Calculated properties

| formula | symmetry | system | theory | remark | reduction of the lattice thermal conductivity at 300 K [%] | added thermal resistivity at 300 K [m K/kW] |
|---|---|---|---|---|---|---|
| 4H-SiC | P63mc | Li on Si's site, 4H polytype, quasi-cubic (k) Si site, charge -3, no free-carrier scattering, 1e20 defects/cm³, averaged over directions | r2SCAN + T-matrix and Boltzmann transport | this method missed its lab check on dopants that give free carriers; the defect's scattering is probably a little low | 35 | 1.2 |
| alpha-gallium oxide | R3̄c | gallium vacancies, charge state -3, free-carrier scattering neglected, defect concentration 1 × 10²⁰ cm⁻³, directionally averaged | PBEsol (partly with r2SCAN force constants) + T-matrix and Boltzmann transport | the same calculation in r2SCAN missed its lab check on dopants that give free carriers; the defect's scattering is probably a little low; the change in the bonds probably reaches beyond the atoms calculated; a lower structure may have been missed; this charge state may not be the stable one | 19 | 15 |
| GaN (gallium nitride) | - | Hf-on-Ga substitution (Hf_{Ga}), charge state +1, free-carrier scattering neglected, defect concentration 1 × 10²⁰ cm⁻³, directionally averaged | PBEsol (partly with r2SCAN force constants) + T-matrix and Boltzmann transport | the same calculation in r2SCAN missed its lab check on dopants that give free carriers; the defect's scattering is probably a little low; from a small supercell, whose images affect the defect strongly | 55 | 5.5 |
| zinc-blende BP | F-43m | Ti on B's site, charge +1, Ti relaxed off the site, no free-carrier scattering, 1e20 defects/cm³ | r2SCAN + T-matrix and Boltzmann transport | this method missed its lab check on dopants that give free carriers | 69 | 4.6 |
| GaP (gallium phosphide) | - | Zr-on-Ga substitution (Zr_{Ga}), [defect] = 1×10²⁰ cm⁻³, q = +1, ignoring scattering from mobile carriers | r2SCAN + T-matrix and Boltzmann transport | this method missed its lab check on dopants that give free carriers; the defect's scattering is probably a little low | 63 | 16 |
| zinc blende boron nitride | - | Na-on-B substitution (Na_{B}), [defect] = 1×10²⁰ cm⁻³, q = -2, ignoring scattering from mobile carriers | PBEsol (partly with r2SCAN force constants) + T-matrix and Boltzmann transport | the same calculation in r2SCAN missed its lab check on dopants that give free carriers; the defect's scattering is probably a little low | 59 | 1.7 |
| rutile SnO2 | P42/mnm | As on Sn's site, charge +1, no free-carrier scattering, 1e20 defects/cm³, averaged over directions | r2SCAN + T-matrix and Boltzmann transport | this method missed its lab check on dopants that give free carriers; the defect's scattering is probably a little low | 14 | 3.6 |
| bixbyite indium oxide | Ia3̄ | As-on-In substitution (As_{In}), S₆ site of the In sublattice, net charge +2, 1x10^20 defects per cm^3, ignoring scattering by free electrons and holes | r2SCAN + T-matrix and Boltzmann transport | this method missed its lab check on dopants that give free carriers; the defect's scattering is probably a little low | 8.0 | 6.4 |
| zinc blende GeSi | - | W at an interstitial site (Wᵢ), ordered model, charge q = 0, n_def = 1×10²⁰ cm⁻³ | r2SCAN + T-matrix and Boltzmann transport | this method missed its lab check; the real, disordered material conducts heat much less well | 74 | 23 |
| GaAs (gallium arsenide) | - | Sb-on-As substitution (Sb_{As}), neutral point defects, number density 1·10²⁰ cm⁻³ | HSE06 (partly with r2SCAN force constants) + T-matrix and Boltzmann transport | the same calculation in r2SCAN missed its lab check | 19 | 4.9 |
| AlAs (aluminum arsenide) | - | H-on-As substitution (H_{As}), neutral, off-site H, vacancy–interstitial-like, defect concentration 1×10²⁰ cm⁻³ | HSE06 (partly with r2SCAN force constants) + T-matrix and Boltzmann transport | the same calculation in r2SCAN missed its lab check | 72 | 26 |
| zinc blende boron arsenide | - | F at an interstitial site (Fᵢ), [defect] = 1×10²⁰ cm⁻³, q = -1, ignoring scattering from mobile carriers | HSE06 (partly with r2SCAN force constants) + T-matrix and Boltzmann transport | the same calculation in r2SCAN missed its lab check on dopants that give free carriers | 81 | 2.6 |
| C (carbon) | Fd3̄m | substitutional Nb (Nb_{C}), charge state +1, off-center Nb, free-carrier scattering neglected, defect concentration 1×10²⁰ cm⁻³ | PBEsol (partly with r2SCAN force constants) + T-matrix and Boltzmann transport | the same calculation in r2SCAN missed its lab check on dopants that give free carriers; from a small supercell, whose images affect the defect strongly | 81 | 1.9 |
| wurtzite AlN | P63mc | As on Al's site, charge +2, no free-carrier scattering, 1e20 defects/cm³, averaged over directions | HSE06 (partly with r2SCAN force constants) + T-matrix and Boltzmann transport | the same calculation in r2SCAN missed its lab check on dopants that give free carriers; the defect's scattering is probably a little low | 47 | 2.6 |
| ZnInGaO₄ (indium gallium zinc oxide) | R3m | Si-on-In substitution (Si_{In}), orientationally averaged, ordered configuration, 1×10²⁰ cm⁻³ defects in the +1 charge state, without scattering by free carriers | PBEsol (partly with r2SCAN force constants) + T-matrix and Boltzmann transport | the same calculation in r2SCAN missed its lab check on dopants that give free carriers; the defect's scattering is probably a little low; the real, disordered material conducts heat much less well; probably a little high, from the phonon mesh | 11 | 5.6 |
| MgO | Fm-3m | P on Mg's site, charge +3, no free-carrier scattering, 1e20 defects/cm³ | HSE06 (partly with r2SCAN force constants) + T-matrix and Boltzmann transport | the same calculation in r2SCAN missed its lab check on dopants that give free carriers; the defect's scattering is probably a little low | 21 | 4.9 |